DFT results

## AgNiAl in I4mm, Co substituting for Ni, 1 in 9
r2SCAN results
density of states N(E) averaged over approximately E_F ± 0.4 eV: 0.373 states/eV per atom
spin polarization near E_F: -3.24 %
total spin moment m_s of the cell: 1.478 Bohr magnetons
largest atomic spin magnetic moment: 1.444 Bohr magnetons

## tantalum tungsten telluride (TaWTe4) in P-6m2, neutral antisite tantalum on the tungsten sublattice, 24-atom simulation cell
LDA results
remark: doubtful
density of states N(E) averaged over approximately E_F ± 0.4 eV: 0.590 states/eV per atom

## La3InN in P4/mmm, Bi substituting for In, under -1.2% of biaxial strain in the (001) plane, 25% Bi
PBEsol results
density of states N(E) averaged over approximately E_F ± 0.4 eV: 0.561 states/eV per atom

## niobium tungsten sulfide (NbW3S8) in Pmm2, neutral vacancy on the tungsten sublattice (site 2 of 3), 24-atom simulation cell
r2SCAN results
density of states N(E) averaged over approximately E_F ± 0.4 eV: 0.220 states/eV per atom

## tantalum carbide (TaC) in I4/mmm, fluorine dopant on a carbon site, -2% (001) epitaxial strain, dopant fraction 1/16
LDA results
remark: doubtful: the k-mesh, or the interpolation on it, may be too coarse
density of states N(E) averaged over approximately E_F ± 0.4 eV: 0.307 states/eV per atom

## FeB-type TiSi in Pnma, Ge substituting for Si, 6.25% Ge
rSCAN results
density of states N(E) averaged over approximately E_F ± 0.4 eV: 0.364 states/eV per atom

## ordered Bi2Te0.5Se0.5 in P-3m1
r2SCAN results
density of states N(E) averaged over approximately E_F ± 0.4 eV: 0.428 states/eV per atom

## sodium iron arsenide (NaFeAs) in P4/nmm
LDA results
density of states N(E) averaged over approximately E_F ± 0.4 eV: 0.546 states/eV per atom

## TaWS2Se2 in P-6m2, neutral vacancy on the selenium sublattice, 24-atom simulation cell
r²SCAN+D3(BJ) results
remark: doubtful
density of states N(E) averaged over approximately E_F ± 0.4 eV: 0.394 states/eV per atom

## Ag-Cu-Al compound AgCuAl in Imm2, cadmium dopant on an aluminum site, doped with 20% cadmium
PBEsol results
density of states N(E) averaged over approximately E_F ± 0.4 eV: 0.228 states/eV per atom

## TaSe2, Y substituting for Ta in a sheet, 8.33% Y
PBE results
density of states N(E) averaged over approximately E_F ± 0.4 eV: 0.565 states/eV per atom

## palladium arsenide (PdAs2) in Pa-3, copper dopant on a palladium site, 1 of 8 replaced
PBEsol results
density of states N(E) averaged over approximately E_F ± 0.4 eV: 0.290 states/eV per atom

## ordered Hf0.125Ti0.875Si in Pm
r²SCAN+rVV10 results
density of states N(E) averaged over approximately E_F ± 0.4 eV: 0.362 states/eV per atom

## SiC in Cm, nitrogen dopant on a carbon site (next to 2 C and 2 Si), 1 of 15 replaced
PBEsol+D3(BJ) results
density of states N(E) averaged over approximately E_F ± 0.4 eV: 0.150 states/eV per atom

## niobium molybdenum nitride (NbMo3N4) in P-6m2, zirconium dopant on a niobium site, 1 of 4 replaced
PBEsol results
density of states N(E) averaged over approximately E_F ± 0.4 eV: 0.343 states/eV per atom

## Zn3PbSn2As5P in I212121
PBE results
density of states N(E) averaged over approximately E_F ± 0.4 eV: 0.075 states/eV per atom
ΔH_mix relative to Zn3PbSn2P6 (P-4m2) and Zn3PbSn2As6 (P-4m2): 1.526 meV per atom